Simulation summary

low-density a-InGaZnO₄ model with ρ = 5.24 g·cm⁻³, Ga atom (with a share of the trapped electrons; neighbours O at 1.87, 1.91 and 1.96 Å; nearest metal Zn at 2.45 Å; 3.39 Å from the defect) at an O vacancy (charge 0; the missing O was bonded to 2 In and 1 Ga; nearest metals In at 2.4 Å, In at 2.5 Å, Ga at 3.1 Å, Ga at 3.4 Å and In at 3.5 Å) / r2SCAN meta-GGA (remark: not checked against measurements; a learned potential made the glass; with the core hole its sign may differ) / Ga 1s binding energy shift in the initial-state approximation, relative to the Ga mean in the pristine film -0.25 eV / initial-state Ga 1s core-level binding energy shift relative to the same atom in the defect-free structure -0.07 eV
amorphous Ga2O3, Ga atom (bonded to 4 O; 3.69 Å from the defect) at an O vacancy (charge +2; the missing O was bonded to 3 Ga; nearest metals Ga at 2.1 Å, Ga at 2.4 Å, Ga at 3.0 Å, Ga at 3.2 Å and Ga at 3.5 Å) / r2SCAN meta-GGA (remark: not checked against measurements; a learned potential made the glass; the structure isn't a minimum in HSE06; includes a lasting rearrangement of the glass; without the cell's charged background, about 0.2 eV higher per unit of positive charge; with the core hole its sign may differ) / Ga 1s binding energy shift in the initial-state approximation, relative to the Ga mean in the pristine film -0.02 eV / initial-state Ga 1s core-level binding energy shift relative to the same atom in the defect-free structure 0.08 eV